Simulation summary

We ran r2SCAN+rVV10 on rescaled PBEsol geometries on atomic sulfur adsorbed on the (111) surface of Ag (space group No. 225) (S at the A-type step, bound to 2 step-edge and 2 step-foot Ag atoms, unreconstructed vicinal (557) surface, terrace width 14.1 Å, one S per 8.6 Å of step length) (remark: not checked against measurements; sensitive to the k-mesh) and found that its energy relative to its best terrace site is -0.31 eV.
We ran r2SCAN+rVV10 on rev-vdW-DF2 geometries on an ordered monolayer of the thiol C2H6S (R-SH → RS* + H*, R = ethyl, H* on a surface anion) on (-111) face of bare monoclinic ZrO₂ (areal density 4.51 nm⁻², 2-molecule supercell) (remark: this kind of calculation missed its lab check; such changes were mostly too negative; protons moved, so the layer isn't quite the equation's product) and found that its change in work function on coating (the step in the vacuum level, with no band bending) is -1.44 eV.
We ran ωB97M-V/C-PCM//B3LYP-D4 on aqueous Si-O scission with H₂PO₄⁻ as the etching species (Si(OSiH₃)(OH)₂-OSiH₃ cluster for SiO₂) (3 additional explicit water molecules, 1 M etchant, associative mechanism) (remark: this method missed its lab check) and found that its Gibbs energy of the reactant complex relative to the separated reactants (25 °C) is 8.5 kJ/mol, its Gibbs energy of the first transition state relative to the separated reactants (Si-O forms, 25 °C) is 35.6 kJ/mol, its Gibbs energy of the intermediate relative to the separated reactants (adduct, 25 °C) is 26.0 kJ/mol, its Gibbs energy of the second transition state relative to the separated reactants (Si-O breaks and H transfer, 25 °C) is 50.4 kJ/mol and its Gibbs energy of the product complex relative to the separated reactants (25 °C) is 8.6 kJ/mol.
We ran rev-vdW-DF2 on Si/Ru(10-15) adlayer system with atomic Si (supercell area of 1.35 nm²) (remark: at best metastable in rev-vdW-DF2) and found that its work function (23.6 per nm²) is 4.67 eV and its mean Bader charge per adsorbate (23.6 per nm²) is 0.24 e.
We ran r2SCAN+rVV10 on RuO4 adsorbed on a full inhibitor layer of benzotriazole (bound by benzotriazole + OH* → C6H4N3* + H2O; 2.1 per nm²) on amorphous SiO₂ surface with an OH density of 4.1 nm⁻² (surface cell area 1.45 nm²) (remark: one patch of a glass that a learned potential made; the slab has a lower form) and found that its shortest distance from the molecule's Ru to an inhibitor's N is 3.14 Å, its height of the precursor's Ru above the undisturbed layer's top heavy atom is -1.7 Å and its net Bader charge of the adsorbed molecule is -0.06 e.
We ran optB88-vdW//r2SCAN+rVV10 on the reaction [C2H5O]* + Ru(tmm)(CO)3 → [C2H5O]Ru(tmm)(CO)2* + CO (Ru(tmm)(CO)3 = tricarbonyl(trimethylenemethane)ruthenium) at a full inhibitor layer of ethanol (bound by EtOH → C2H5O* + ½ H2; 6.7 per nm²) on bare TiN(100) surface (surface cell area 1.78 nm²) (remark: not checked against measurements; from a constrained structure, not a true saddle) and found that its transition-state energy (relative to the separated reactants) is 5.01 eV.
When an ordered monolayer of the carboxylic acid C13H26O2 (R-COOH → RCOO* + ½ H2, R = dodecyl) on (110) face of bare molybdenum (areal density 4.09 nm⁻², 2-molecule supercell) is calculated with rev-vdW-DF2 (remark: this kind of calculation missed its lab check; such tilts were far too large; a carboxylate has bent over, and binds through its carbon too), the mean tilt of the tails from the surface normal is 46.5 degrees.
When HCl adsorbed on bare amorphous Al2O3 (coverage 0.90 per nm², intact) is calculated with r2SCAN+rVV10 (remark: one small patch, and a learned potential made the glass; at best metastable, as a reacted form is lower in r2SCAN+rVV10), the net Bader charge on the adsorbate is 0.00 e and the vacuum level shift on adsorption is -0.05 eV.
When an additional sodium atom in the amorphous TeO₂ matrix (+1 charge state, average over supercells) is calculated with DD-PBE0 on r2SCAN geometries (remark: not checked against measurements; a learned potential made the glass), the barrier to migrate 10 Å from its lowest site is 1.22 eV.
When an In atom (bonded to 6 O; to 5 O without the defect; 1.86 Å from the defect) at an O vacancy (charge +2; the missing O was bonded to 3 In and 1 Zn; nearest metals Zn at 1.9 Å, In at 1.9 Å, In at 2.6 Å, In at 2.9 Å and In at 3.0 Å) in amorphous In-Ga-Zn oxide (In:Ga:Zn = 3:1:2) is calculated with r2SCAN (remark: such values missed their lab check, which had only other elements; a learned potential made the glass), the quadrupole coupling C_Q of ¹¹⁵In is 182 MHz and the field-gradient asymmetry η is 0.67.
When an ordered monolayer of the carboxylic acid C9H18O2 (R-COOH → RCOO* + ½ H2, R = octyl) on (0001) face of bare cobalt (areal density 3.81 nm⁻², 1-molecule supercell) is calculated with rev-vdW-DF2 (remark: not checked against measurements), the reaction energy per molecule (from the uncoated surface and the gas, negative if favourable) is -1.64 eV, the reaction energy per area (from the uncoated surface and the gas, negative if favourable) is -6.2 eV/nm² and the work function of the uncoated surface is 5.22 eV.
When a neutral Ge atom on Si's site in H-terminated Si(001)-(2×1) under +3.0% in-plane strain (2.51 nm² supercell) is calculated with rev-vdW-DF2//r2SCAN+rVV10 (remark: r2SCAN+rVV10 missed its lab check), the segregation energy from the ninth atomic layer to the top atomic layer (negative if favourable) is 0.10 eV, the segregation energy from the ninth atomic layer to the second atomic layer (negative if favourable) is -0.03 eV, the segregation energy from the ninth atomic layer to the third atomic layer (between the dimer rows) (negative if favourable) is -0.05 eV, the segregation energy from the ninth atomic layer to the third atomic layer (under a dimer row) (negative if favourable) is 0.04 eV, the segregation energy from the ninth atomic layer to the fourth atomic layer (between the dimer rows) (negative if favourable) is -0.04 eV and the segregation energy from the ninth atomic layer to the fourth atomic layer (under a dimer row) (negative if favourable) is 0.04 eV.
We ran r2SCAN on an O atom (bonded to 2 In and 2 Zn at 2.04 to 2.19 Å) in amorphous InGaZnO4 (cooled at 3 K/ps) (defect-free, quenched sample 7) (remark: such values missed their lab check; a learned potential made the glass) and found that its quadrupole coupling C_Q of ¹⁷O is 1.27 MHz and its field-gradient asymmetry η is 0.60.
When a shorted TiN/PbTiO₃/TiN ferroelectric capacitor (tetragonal P4mm film, all layers (001)-oriented) (16 cation planes thick, ending in TiO2 below and PbO above, rock-salt TiN strained to fit the film, abrupt single-domain model, polarized toward the top interface, planes counted from the interface that the polarization points away from) is calculated with r2SCAN+rVV10 (remark: not checked against measurements; the electrode is strained by up to 8.1%), the density of states at the Fermi level in cation plane 7 is 0.20 per eV per cation, the density of states at the Fermi level in cation plane 8 is 0.0026 per eV per cation, the density of states at the Fermi level in cation plane 9 is 0.25 per eV per cation, the density of states at the Fermi level in cation plane 10 is 0.0037 per eV per cation, the density of states at the Fermi level in cation plane 11 is 0.35 per eV per cation and the density of states at the Fermi level in cation plane 12 is 0.0065 per eV per cation.
We ran ωB97M-V//ωB97X-D3(BJ) on the gas-phase reaction C6H5NH2 + Si(OCH3)(OSiH3)3 → Si(OH)(OSiH3)3 + C6H5NHCH3 (second reactant: a molecular model of a methoxy group; surface modeled: silica) (remark: not checked against measurements) and found that its activation enthalpy at 298 K (from separated reactants, singlet path) is 270.0 kJ/mol.
When the reaction SiHCl3(g) + H* → SiHCl2* + HCl(g) (exchange with a surface group; the two bonds swap partners) at a surface Si atom on H-covered Si(110) (1.25 nm² cell) is calculated with r2SCAN+rVV10, the length of the new Si-Si bond in the product is 2.36 Å.
We ran ωB97M-V/SMD//B3LYP-D4 on the first intermediate in the aqueous cleavage of the Si-Si bond of Si(SiH3)2(OH)-SiH3 (a cluster model of silicon) by HF2⁻ (2 further explicit waters, etchant at 1 mol/L, associative path; at this point: adduct) and found that its Si-Si Wiberg bond order (bond to the leaving group) is 0.96, its intrinsic atomic orbital charge on the central Si is 0.55 e, its intrinsic atomic orbital charge on the leaving Si is 0.37 e and its Si-F Wiberg bond order (new bond) is 0.33.
We ran PBEsol on tetragonal (P42/nmc) ZrO2 with Ge on 6.25% of the cation sites (clamped to the polar phase's (001) plane at -1% biaxial strain, in its own lowest orientation, one quasi-random Zr30Ge2O64 cell) (remark: the same calculation in r2SCAN+rVV10 missed its lab check) and found that its mean static permittivity (at fixed strain) is 41.0, its static permittivity normal to the film (at fixed strain, with its fourfold axis in the film's plane) is 52.9, its lowest principal static permittivity (at fixed strain) is 20.1, its middle principal static permittivity (at fixed strain) is 49.5 and its highest principal static permittivity (at fixed strain) is 53.3.
When one Ar atom in Si₃₀B₈O₇₂ glass (a borosilicate with cation ratio B:Si = 4:15) (at one supercell's bottleneck, ringed by 6 Si, 2 B and 8 O atoms and centred 2.02 Å from the nearest atom of the empty host, with a closest Ar–O contact of 2.57 Å) is calculated with rev-vdW-DF2 on r2SCAN+rVV10 geometries (remark: not checked against measurements; the glass is a bond-switching model), the barrier to permeation (highest point of the easiest path through the glass, relative to the free gas) is 1.34 eV and the barrier to diffusion (highest point of the easiest path through the glass, relative to the lowest site) is 1.61 eV.
We ran ωB97M(2)//PBE0-D3(BJ) on the gas-phase reaction TiCl3(SMe) → TiCl3 + SMe (remark: not checked against measurements) and found that its bond dissociation enthalpy at 298 K is 268.6 kJ/mol.
When Pt at the Hf position in ordered Hf₀.₅Zr₀.₅O₂ (space group No. 7) (M_tot = 1 μ_B at q = +1, M_tot = 0 μ_B at q = 0) is calculated with r2SCAN (remark: the host also self-traps holes; such energies were too low in their lab check), the vertical photoionization energy (hole release from charge +1) is 1.32 eV.
We ran HSE06 on a Si dangling bond (backed by three N) near the interface of SiO2 on Si3N4 (6.8 Å into the amorphous Si3N4 from interface 1, Fermi level at the VBM of amorphous Si3N4, against H2 molecules) (remark: one site in one model; a nearby site is lower; a lower state of another sort isn't counted; not checked against measurements) and found that its formation energy from the H-passivated site (charge 0) is 1.52 eV.
When a free-standing (010) film of 6 cation layers cut from antipolar orthorhombic (Pbca) HfO2 (indexed on a 10.0 × 5.2 × 5.0 Å cell, at +1.5% biaxial strain, bare) is calculated with one-shot HSE06 on r2SCAN+rVV10 orbitals and geometries (remark: this method missed its lab check; the k-mesh can miss a band edge), the ionisation energy (from the bulk band edge, mean of both faces) is 9.32 eV.
When gaseous FeH(CO) (name: carbonylhydridoiron) is calculated with CCSD(T)//ωB97X-D3(BJ) (remark: not checked against measurements), the vertical ionization energy is 8.40 eV, the adiabatic ionization energy is 7.78 eV, the vertical electron affinity is 0.77 eV, the adiabatic electron affinity is 1.07 eV and the anion vertical detachment energy is 1.15 eV.
We ran PBEsol on r2SCAN geometries on interstitial Cu in MoSi2 (space group I4/mmm) (remark: not checked against measurements; may not be converged with the cell's size) and found that its solution energy (against bulk Cu) is 3.11 eV.
When the gas-phase ion-pair formation e⁻ + Zr(OtBu) → Zr⁺ + OtBu⁻ + e⁻ is calculated with PBE0-D3(BJ)//ωB97X-D3(BJ) (remark: not checked against measurements; an atom's spin-orbit lowering may be too small), the thermochemical threshold energy at 0 K is 9.52 eV.
We ran HSE06 + Boltzmann transport with a constant mean free path on mitrofanovite Pt₃Te₄ (at the r2SCAN equilibrium geometry) (remark: not checked against measurements; without dispersion, so weakly bound layers or chains may lie too far apart) and found that its transverse orbital magnetoresistance Δρ/ρ (averaged over three axes, with field times mean free path at 100 T nm) is 1.3 %, its transverse orbital magnetoresistance Δρ/ρ (averaged over three axes, with field times mean free path at 1000 T nm) is 45 %, its longitudinal orbital magnetoresistance Δρ/ρ (averaged over three axes, with field times mean free path at 100 T nm) is 1.3 % and its longitudinal orbital magnetoresistance Δρ/ρ (averaged over three axes, with field times mean free path at 1000 T nm) is 45 %.
When the initial uptake of Hf(NO3)4 after the inhibitor acetic acid (100 Pa; a layer with a one-molecule gap in each cell wherever it stays) on clean W(110) vs. a-Si₃N₄ bearing 4.3 NH₂/nm² and 4.3 NH/nm² (precursor partial pressure 10 Pa) is calculated with transition-state theory on rev-vdW-DF2//r2SCAN+rVV10 (no better than guessing on published processes) (remark: this method missed its lab check on sticking probabilities; first steps on ideal surfaces, not a film's selectivity; one patch of a glass that a learned potential made; the slab has a lower form; this approach missed its lab check on selectivity; uptake on W(110) is rough), the log10 of the uptake rate on W(110) over that on Si3N4 (150 °C) is 9.9 and the log10 of the uptake rate on W(110) over that on Si3N4 (250 °C) is 9.4.
We ran rev-vdW-DF2 on r2SCAN+rVV10 geometries on the reaction Si-O + NH3 → Si-NH2 + H-O of one molecule with one Si-O bond in porous organosilicate glass (SiCOH) with a CH3:Si ratio of 2:3 (Si₂₇C₁₈O₄₅H₅₄ model) (one bond chosen for a low TS, 1.64 Å long, coordination 3 O + 1 C at the attacked Si and 2 Si at the leaving O, angle at that O 131°) (remark: barely checked against measurements; the glass is a bond-switching model; probably about 0.2 eV too low, to judge by coupled cluster on molecules) and found that its transition-state energy (relative to the free gas and the empty glass) is 0.88 eV and its activation barrier (from the molecule's lowest state beside the bond) is 1.16 eV.
When dissociative electron capture by gaseous C₃H₈ to form the C₂H₅⁻ anion and neutral CH₃ (parent molecule: propane) is calculated with B2GP-PLYP-D3(BJ)//ωB97X-D3(BJ) (remark: not checked against measurements), the thermochemical threshold energy at 0 K is 3.99 eV.
We ran ωB97M-V//ωB97X-D3(BJ) on the formation of the SiCl(OH)⁺/OH⁻ ion pair in electron collisions with free SiCl(OH)₂ molecules (remark: not checked against measurements) and found that its thermochemical threshold energy at 0 K is 10.99 eV.
We ran RPBE on rescaled r2SCAN geometries on interstitial Cl in Mo3Al (space group Pm-3n) (under 1 bar each of HCl and H2, if no compound forms) (remark: not checked against measurements) and found that its log10 of the solubility in Cl atoms per host atom (100 °C) is -104.8, its log10 of the solubility in Cl atoms per host atom (400 °C) is -60.4 and its log10 of the solubility in Cl atoms per host atom (800 °C) is -39.8.